Computed values

Crystal	Space group	Case	Theory	Remark	Result
Cu3AsS4	Pmn21	Pd substituting for Cu (site 1 of 2), 1 in 12	DFT (PBE)	-	lattice constant a 7.520 Å; lattice constant b 6.456 Å; lattice constant c 6.225 Å; mean distance from the doped site to its 4 nearest neighbours 2.368 Å; change in volume per atom 0.993 %
ε-FeSi(001) surface	-	11.1 Å film	rSCAN	doubtful: it includes the strain energy of another functional's geometry	surface energy 2.6 J/m2